Computed values

Compound	Space group	Theory	Result
PbY5Te4	I4/m, #87	r2SCAN+rVV10	mean Bader charge (Pb) -2.04 e; mean Bader charge (Y) 1.66 e; mean Bader charge (Te) -1.57 e
Mg3In13	Amm2	DFT (r2SCAN)	mean Bader charge (Mg) 1.40 e; mean Bader charge (In) -0.32 e
Ca2Rh3ZnAs4	P-4m2, #115	DFT (r2SCAN)	mean Bader charge (Ca) 1.43 e; mean Bader charge (Rh) -0.54 e; mean Bader charge (Zn) 0.44 e; mean Bader charge (As) -0.42 e
La2NiPdC	P4/mmm, #123	DFT (r2SCAN)	mean Bader charge (La) 1.50 e; mean Bader charge (Ni) -0.21 e; mean Bader charge (Pd) -1.33 e; mean Bader charge (C) -1.47 e
FeRu5Ga4	P4/mmm, #123	DFT (r2SCAN)	mean Bader charge (Fe) 0.59 e; mean Bader charge (Ru) -0.55 e; mean Bader charge (Ga) 0.55 e
Li2Mg2(SO4)3	Pbcn, #60	DFT (r2SCAN)	mean Bader charge (Li) 0.91 e; mean Bader charge (Mg) 1.80 e; mean Bader charge (S) 4.15 e; mean Bader charge (O) -1.49 e
Ag2W2O7 (silver ditungstate)	P-1, #2	DFT (r2SCAN)	mean Bader charge (Ag) 0.74 e; mean Bader charge (W) 3.06 e; mean Bader charge (O) -1.08 e
K3Sc2InTe6	C2/m, #12	r2SCAN+rVV10	mean Bader charge (K) 0.78 e; mean Bader charge (Sc) 1.73 e; mean Bader charge (In) 1.00 e; mean Bader charge (Te) -1.13 e
MnFe5Ni6	Cmmm, #65	DFT (r2SCAN)	mean Bader charge (Mn) 0.57 e; mean Bader charge (Fe) 0.32 e; mean Bader charge (Ni) -0.36 e
NbFe4Si2	P42/mnm, #136	DFT (r2SCAN)	mean Bader charge (Nb) 1.21 e; mean Bader charge (Fe) -0.03 e; mean Bader charge (Si) -0.55 e
Zr2Mn3Ge	P63/mmc, #194	DFT (r2SCAN)	mean Bader charge (Zr) 1.17 e; mean Bader charge (Mn) -0.35 e; mean Bader charge (Ge) -1.29 e
Sc2V3Ge4	Pnma, #62	DFT (r2SCAN)	mean Bader charge (Sc) 1.50 e; mean Bader charge (V) 0.84 e; mean Bader charge (Ge) -1.38 e
ZrInBi2	P4/mmm, #123	r2SCAN+rVV10	mean Bader charge (Zr) 1.27 e; mean Bader charge (In) 0.10 e; mean Bader charge (Bi) -0.68 e
NaLi2AcAs2	P-3m1, #164	DFT (r2SCAN)	mean Bader charge (Na) 0.79 e; mean Bader charge (Li) 0.86 e; mean Bader charge (Ac) 1.81 e; mean Bader charge (As) -2.16 e
MgCrBO4	Pnma, #62	r2SCAN+U	mean Bader charge (Mg) 1.77 e; mean Bader charge (Cr) 1.85 e; mean Bader charge (B) 2.42 e; mean Bader charge (O) -1.51 e
BaBi2Se4	Cmcm, #63	r2SCAN+rVV10	mean Bader charge (Ba) 1.46 e; mean Bader charge (Bi) 1.19 e; mean Bader charge (Se) -0.96 e
Mg2AgSn	P4/mmm, #123	DFT (r2SCAN)	mean Bader charge (Mg) 1.53 e; mean Bader charge (Ag) -1.82 e; mean Bader charge (Sn) -1.23 e
Sc2PdPt3Si4	P-4m2	DFT (r2SCAN)	mean Bader charge (Sc) 1.67 e; mean Bader charge (Pd) -0.75 e; mean Bader charge (Pt) -2.25 e; mean Bader charge (Si) 1.04 e
Cu2AuF6	C2/c, #15	r2SCAN+U	mean Bader charge (Cu) 1.39 e; mean Bader charge (Au) 1.25 e; mean Bader charge (F) -0.67 e
C7H7NO2S	P21/c, #14	r2SCAN+rVV10	mean Bader charge (C) -0.03 e; mean Bader charge (H) 0.10 e; mean Bader charge (O) -0.53 e; mean Bader charge (N) 0.30 e; mean Bader charge (S) 0.28 e
Fe3Al2Si	P63/mmc, #194	DFT (r2SCAN)	mean Bader charge (Fe) -0.71 e; mean Bader charge (Al) 1.43 e; mean Bader charge (Si) -0.71 e
Li2AgPbCl6	C2/c	r2SCAN+rVV10	mean Bader charge (Li) 0.90 e; mean Bader charge (Ag) 0.84 e; mean Bader charge (Pb) 1.37 e; mean Bader charge (Cl) -0.67 e
Ba4SiP4	P-43n, #218	r2SCAN+rVV10	mean Bader charge (Ba) 1.34 e; mean Bader charge (Si) 1.67 e; mean Bader charge (P) -1.76 e
Pd2ZrSn	P63/mmc, #194	DFT (r2SCAN)	mean Bader charge (Pd) -1.00 e; mean Bader charge (Zr) 1.74 e; mean Bader charge (Sn) 0.26 e